free-standing (100) slab of monoclinic (P21/c) Hf0.5Zr0.5O2 with 6 cation layers, ordering: alternating Hf/Zr planes, added O (as peroxide): 2 per face per cell, cell area: 27 Å² | r²SCAN+rVV10 (remark: not checked against measurements) | average bond length in cation layer 1 from the surface (averaged over both surfaces) 2.115 Å | average bond length in cation layer 2 from the surface (averaged over both surfaces) 2.135 Å | average bond length in cation layer 3 from the surface (averaged over both surfaces) 2.133 Å
slab model of the tetragonal ZrO2 (100) surface (P42/nmc, free-standing, 8 cation layers), orientation given for a 3.6 × 3.6 × 5.2 Å bulk cell, each surface carrying 3 adsorbed NH3 per 37 Å² | r²SCAN+rVV10 (remark: not checked against measurements) | average bond length in cation layer 1 from the surface (averaged over both surfaces) 2.146 Å | average bond length in cation layer 2 from the surface (averaged over both surfaces) 2.170 Å | average bond length in cation layer 3 from the surface (averaged over both surfaces) 2.155 Å | average bond length in cation layer 4 from the surface (averaged over both surfaces) 2.156 Å
slab model of the tetragonal HfO2 (001) surface (P42/nmc, free-standing, 6 cation layers), bare slab, Miller indices for a 3.6 × 3.6 × 5.2 Å cell | r²SCAN+rVV10 (remark: not checked against measurements) | average bond length in cation layer 1 from the surface (averaged over both surfaces) 2.039 Å | average bond length in cation layer 2 from the surface (averaged over both surfaces) 2.101 Å | average bond length in cation layer 3 from the surface (averaged over both surfaces) 2.123 Å